Computed values

TaGe$_{2}$ (I4/mmm, no. 139)
functional: DFT-r2SCAN
formation energy: -0.15 eV per atom